1. triclinic BiPd₈Sb₂ (space group P1̄): r²SCAN d_NN(Pd–Sb) 2.58 Å, d_NN(Pd–Bi) 2.69 Å
2. tetragonal Zn₂Au₂Ba (space group P4/nmm): r²SCAN d_NN(Au–Zn) 2.65 Å, d_NN(Ba–Au) 3.42 Å
3. KHgScCl6 (space group P-31c): r²SCAN+rVV10 d_NN(Sc–Cl) 2.50 Å, d_NN(Hg–Cl) 2.67 Å, d_NN(K–Cl) 3.08 Å
4. Ba3Si23 (space group Pm-3n): r²SCAN nearest-neighbour Si–Si distance 2.34 Å, d_NN(Ba–Si) 3.49 Å
5. orthorhombic Zn₆Pt₅Mn (space group Cmmm): r²SCAN d_NN(Pt–Zn) 2.63 Å, d_NN(Mn–Zn) 2.71 Å
6. C14H6Ag2N2O10U (space group P-1): r²SCAN+rVV10 d_NN(C–H) 1.08 Å, d_NN(C–O) 1.23 Å, d_NN(C–N) 1.33 Å, d_NN(U–O) 1.77 Å, d_NN(Ag–O) 2.22 Å
7. tetragonal Pt₂RhFe (space group P4/mmm): r²SCAN d_NN(Fe–Pt) 2.68 Å, nearest-neighbour Rh–Rh distance 2.71 Å
8. orthorhombic C₁₂H₂₂N₄O₂ (space group Fdd2): r²SCAN+rVV10 d_NN(H–N) 1.03 Å, d_NN(C–H) 1.09 Å, d_NN(C–O) 1.24 Å, d_NN(C–N) 1.31 Å